Calculations on single-layer α-In2Se3-structured In2Se2Te with atomic planes Se/In/Te/In/Se from the bottom up (in a form that is polar, but stacked as AbBaC, on its own relaxed lattice) with DFT-PBEsol (remark: not checked against measurements; rough, as the gap is nearly or fully closed; the gap closes away from the polar form, so it's sensitive to the k-mesh) yield a relative energy with respect to the polar structure of 5.13 meV per 5-atom cell.
With DFT-HSE06, we obtain for a Hf–Zn defect pair (Hf_Al–Zn_Al) in α-Al2O3 (in its lowest form at each charge) (remark: not checked against measurements) a charge-state -1 relaxation volume, Fermi level pinned to the valence band edge of 17.5 Å³ and a ΔV_rel (q = -1, E_F = E_C) of 9.3 Å³.
Calculations on the 13 O atoms (those within 4 Å of the defect) at an O vacancy (charge 0; the missing O was bonded to 1 In and 2 Ga; nearest metals Ga at 1.5 Å, In at 1.5 Å, Ga at 2.5 Å, Ga at 3.3 Å and In at 3.4 Å) in non-crystalline In-Ga oxide of metal composition In:Ga = 1:2 with DFT-r2SCAN (remark: not checked against measurements; a learned potential made the glass) yield a mean initial-state O 1s core-level shift (CLS) in binding energy vs. the same atoms without the defect of -0.07 eV.
Calculations on the aqueous cleavage of the Si-H bond of Si-H on the dimer of a nine-atom cage cut from Si(100) and capped with H (a cluster model of silicon) by water (helped by NH3) (3 further explicit waters, etchant at 1 mol/L, associative path) with ωB97M-V/C-PCM//B3LYP-D4 (remark: this method missed its lab check) yield a G_rel of the reactant complex (RC) at 25 °C, with the infinitely separated reactants set to zero of 36.3 kJ/mol, a G(TS1) − G(separated reactants) for Si–O bond formation with H transfer at 25 °C of 79.2 kJ/mol, a Gibbs free energy of the intermediate (adduct) relative to the separated reactants at 25 °C of 68.3 kJ/mol, a free energy of the second transition state (Si–H bond breaking with 2 hydrogen transfers) with respect to the isolated reactants at 25 °C of 109.5 kJ/mol and a Gibbs free energy of the product complex relative to the separated reactants at 25 °C of -16.8 kJ/mol.
Calculations on the reaction Br(g) → Br(surface) on initially bare Si0.5Ge0.5(100), with buckled dimers (p(2×2)), after adsorbing 9.8 Br per nm² (1.23 nm² cell) with rev-vdW-DF2//r²SCAN+rVV10 (remark: r2SCAN+rVV10 missed its lab check on metals; a rebuilt layer, which a real surface needn't reach; one random arrangement of the alloy) yield a coverage-averaged reaction energy, 0 → this coverage of -2.86 eV.
With DFT-HSE06, we obtain for a Ta–vacancy defect pair (Ta_Hf–V_O) in ordered Hf0.5Zr0.5O2 (Pc, monoclinic) (polar orthorhombic phase, Hf and Zr in alternate (001) planes, charge -2, spin 1/2, on the O site with 1 Hf and 2 Zr at a mean 2.11 Å, about C1 symmetry, nucleus: O with 2 Zr at 2.03 to 2.16 Å and 1 Hf at 2.09 Å, 3.61 Å from the atom with the most spin) a smallest-magnitude principal value of the ¹⁷O hyperfine tensor of -3.63 MHz, an oxygen-17 hyperfine interaction tensor eigenvalue with the middle absolute value of -4.25 MHz, a largest-magnitude principal value of the ¹⁷O hyperfine tensor of -10.9 MHz and an A_iso^core(¹⁷O) of 1.34 MHz.
With DFT-r2SCAN, we obtain for Sn on Hf's site next to interstitial H in monoclinic HfO2 (P21/c) (net spin 1 μB at charge -2 and 0 μB at charge -3) (remark: one charge is never the lowest (negative U); the pair isn't bound at some charges; such barriers missed their lab check, and real ones can be far lower) a classical thermal barrier for electron capture from the 1D configuration-coordinate model, starting charge state -2 of 0.01 eV and an electron capture barrier from Marcus theory (initial charge state -2) of 0.01 eV.
Calculations on thermal ALD of TiSi2 on Si-terminated C49-TiSi2(021) (axes a < c < b) from Ti(N(CH3)2)2Cl2, then SiHCl3, then H2 (doses: 10 Pa for 2 s then 100 Pa for 10 s then 100 Pa for 10 s, with 5 s purges) with a mean-field microkinetic model on optB88-vdW//rev-vdW-DF2 (worse than guessing on published processes) (remark: this model missed its lab check; growth from the precursor alone may be false; the model has no sink for the precursor's carbon, so any that stays limits growth; some by-products' volatility is assumed; no growth of TiSi2, with solid SiC favoured; that may be false, as this functional puts deposition too far uphill; the precursor alone deposits more if its residues can form a compound; not yet steady) yield a net Si atom uptake per ALD cycle at 400 °C of -0.18 atoms/nm² and a net Ti atom uptake per ALD cycle at 400 °C of -0.092 atoms/nm².